Calculated properties

We ran GGA-PBE on the (11-20) surface of WN2 in P63/mmc (7.3 Å thick layer) (remark: doubtful: it includes the strain energy of another functional's geometry) and found that its specific surface energy is 3.42 J/m².
We ran PET-OMat-S (machine-learned potential) on the (001) surface of rock-salt ZrN (11.5 Å thick layer) and found that its specific surface energy is 1.21 J/m².
We ran PBE+D3 on the (11-20) surface of In2NAs in P3m1 (7.7 Å thick layer) (remark: doubtful: it includes the strain energy of another functional's geometry) and found that its specific surface energy is 0.36 J/m².
When the (100) surface of h-TiAl2 (3.9 Å thick layer) is calculated with EAM (force field), the specific surface energy is 1.08 J/m².
We ran PBEsol+D3(BJ) on the (11-20) surface of Zn3GeO4 in R3m (6.8 Å film) (remark: doubtful: it includes the strain energy of another functional's geometry) and found that its specific surface energy is 1.03 J/m².
When the (10-10) surface of α-Y (9.3 Å thick layer) is calculated with GGA-PBEsol, the specific surface energy is 1.08 J/m².
We ran GGA-PBE on the (11-20) surface of CuInSe2 in P3m1 (6.1 Å film) (remark: doubtful: it includes the strain energy of another functional's geometry) and found that its specific surface energy is 0.23 J/m².
We ran PET-OMat-S (machine-learned potential) on the (11-20) surface of In2AsSb in P3m1 (9.0 Å film) and found that its specific surface energy is 0.32 J/m².
We ran GGA-PBEsol on the (010) surface of ordered Zr0.5Ti0.5N in Pmmn (8.8 Å thick layer) and found that its specific surface energy is 1.51 J/m².
We ran PW91 on the (100) surface of MgAg3 in I4/mmm (4.1 Å thick layer) (remark: doubtful: it includes the strain energy of another functional's geometry) and found that its specific surface energy is 0.87 J/m².
We ran GGA-PBE on the (11-20) surface of ordered In0.4Ga0.6As in R3m (4.1 Å thick layer) (remark: doubtful: it includes the strain energy of another functional's geometry) and found that its specific surface energy is 0.36 J/m².
We ran SevenNet-l3i5 (machine-learned potential) on the (11-20) surface of ordered Na0.75Li0.25S in P-6m2 (6.5 Å thick layer) and found that its specific surface energy is 0.32 J/m².
We ran GGA-PBEsol on the (010) surface of Na6ZnGe2 in C2/m (10.4 Å film) and found that its specific surface energy is 0.44 J/m².
We ran PET-OMAD-S (machine-learned potential) on the (11-20) surface of MoRu in P-6m2 (9.6 Å thick layer) and found that its specific surface energy is 2.89 J/m².
We ran rev-vdW-DF2 on the (010) surface of BaAg2TiS4 in I222 (10.5 Å film) (remark: doubtful: it includes the strain energy of another functional's geometry) and found that its specific surface energy is 0.40 J/m².
When the (10-10) surface of wurtzite ZnO in P63mc (11.2 Å film) is calculated with GGA-PBE (remark: doubtful: it includes the strain energy of another functional's geometry), the specific surface energy is 0.90 J/m².